DFT results

- STa3Te7W (Pm): MACE-MPA-0 (machine-learned potential) (remark: doubtful: it includes the strain energy of another functional's geometry) enthalpy of formation -0.4 eV per atom
- Mn2SeTe (P3m1): LAK (remark: not the ground state) enthalpy of formation -0.8 eV per atom
- S2W (Pnma): DFT-PBEsol enthalpy of formation -0.4 eV per atom; vs lab value: S2W (P63/mmc): formation enthalpy = -62 kcal/mol (298 K)
- C7GeSi6 (R3m): DFT (r2SCAN) (remark: doubtful: it includes the strain energy of another functional's geometry) enthalpy of formation -0.2 eV per atom
- S2TeY2 (I41md): revPBE (remark: doubtful: it includes the strain energy of another functional's geometry) enthalpy of formation -1.5 eV per atom
- Co6LiP4 (P-6m2): MACE-MPA-0 (machine-learned potential) enthalpy of formation -0.6 eV per atom
- Cs2PbSnF6 (P4/mmm): SevenNet-0 (machine-learned potential) enthalpy of formation -2.5 eV per atom
- MnSiY (P4/nmm): PET-OMat-S (machine-learned potential) enthalpy of formation -0.6 eV per atom
- BiIMo (P-6m2): DFT (r2SCAN) (remark: doubtful: it includes the strain energy of another functional's geometry) enthalpy of formation 0.4 eV per atom
- DyCo2In7 (I4/mmm): DFT-PBE enthalpy of formation -0.1 eV per atom
- LuO8Si2Ta (I-4m2): LAK (remark: doubtful: it includes the strain energy of another functional's geometry) enthalpy of formation -3.3 eV per atom
- Ge2SSe (Pmc21): DFT-PBEsol enthalpy of formation -0.3 eV per atom
- La2I3Br3 (P-6): DFT-PBEsol enthalpy of formation -2.0 eV per atom
- Be4TeSe7 (F-43m): DFT-PBE enthalpy of formation -0.3 eV per atom
- Cd4MgSe5 (I-4m2): DFT-PBEsol enthalpy of formation -0.7 eV per atom
- Al6N5Sb (P3m1): DFT-PBE enthalpy of formation -1.1 eV per atom
- LaO2STi (P4/mmm): PW91 (remark: doubtful: it includes the strain energy of another functional's geometry) enthalpy of formation -2.6 eV per atom
- Pb4SnS3Te2 (I4mm): DFT (r2SCAN) enthalpy of formation -0.5 eV per atom
- Pd3Sb (I-4): DFT-PBE (remark: doubtful: it includes the strain energy of another functional's geometry) enthalpy of formation -0.3 eV per atom
- GeO8Si3 (Immm): DFT-PBE enthalpy of formation -2.3 eV per atom
- GePdSi (P31m): DFT-PBEsol (remark: doubtful: it includes the strain energy of another functional's geometry) enthalpy of formation -0.2 eV per atom
- antiperovskite CTlY3 (Pm-3m): DFT (LDA) enthalpy of formation -0.6 eV per atom
- CoGeMnSi11 (P21): DFT-PBE enthalpy of formation 0.1 eV per atom
- MoW3 (Ama2): DFT-PBEsol enthalpy of formation 0.1 eV per atom
- Ni2PtSi4Ta (Pm): DFT (LDA) (remark: doubtful: it includes the strain energy of another functional's geometry) enthalpy of formation -0.4 eV per atom
- Hf2MgO5 (Cmcm): DFT-PBEsol enthalpy of formation -3.4 eV per atom
- CGeNbSi (R3m): WC enthalpy of formation 0.3 eV per atom
- AgLi3 (Fm-3m): PBE+D3(BJ) enthalpy of formation -0.2 eV per atom
- Ba2O6SnTa (P4/mmm): rSCAN (remark: doubtful: it includes the strain energy of another functional's geometry) enthalpy of formation -2.8 eV per atom
- As5Nb3Ta2 (C2/m): DFT (LDA) (remark: doubtful: it includes the strain energy of another functional's geometry) enthalpy of formation -0.3 eV per atom
- Ag6CdLi (P4/mmm): PET-OMat-S (machine-learned potential) enthalpy of formation -0.1 eV per atom
- O2PbSn (R3m): DFT-PBE enthalpy of formation -1.0 eV per atom